Calculated properties

## Li2AuCu3 (space group P4/mmm)
SCAN results
calculated band gap: 0.00 eV

## MgCdInBi (space group Pmmm), under uniaxial strain of -0.8% in the [001] direction
DFT (r2SCAN) results
calculated band gap: 0.00 eV

## SrMg4SO4 (space group C2/m)
hybrid DFT (HSE06) results
calculated band gap: 3.19 eV

## Be6S5O (space group P31m)
hybrid DFT (HSE06) results
calculated band gap: 4.42 eV

## Ca2MgNSb (space group P4/mmm), at the lattice parameters of Ca2MgNBi
DFT (r2SCAN) results
calculated band gap: 0.00 eV

## CdZn3S3Te (space group P3m1)
MVS results
calculated band gap: 1.30 eV

## AlSi2HS (space group P3m1)
PBE0 results
calculated band gap: 2.53 eV

## BaMgGa3 (space group I-4m2)
hybrid DFT (HSE06) results
calculated band gap: 0.00 eV

## β-Ga2Se3 (space group Cc)
DD-RSH-CAM results
calculated band gap: 2.43 eV
expt.: band gap 2.04 eV (β, 77 K, indirect, electroabsorption)

## MgZnNa2F6 (space group Fm-3m)
DD-PBE0 results
calculated band gap: 11.26 eV

## InNiBi (space group F-43m), at the lattice parameters of InNiSb
DFT-PBEsol results
calculated band gap: 0.00 eV

## GeSi3 (space group P-4m2), -0.75% biaxial strain in the (001) plane
optPBE-vdW results
calculated band gap: 0.43 eV

## Mg3Zn3Se4Te2 (space group P3m1)
DFT (LDA) results
calculated band gap: 0.79 eV

## C40 VSi2 (space group P6222)
hybrid DFT (HSE06) results
calculated band gap: 0.00 eV
expt.: band gap 0 eV (a metal, no gap)

## C2HgN2 (space group I-42d), at 1 GPa
rVV10 results
calculated band gap: 4.44 eV

## Al3NP2 (space group P3m1), at 10 GPa
DFT-PBEsol results
remark: doubtful: the gap is so narrow that the bands may be crossed or inverted
calculated band gap: 0.05 eV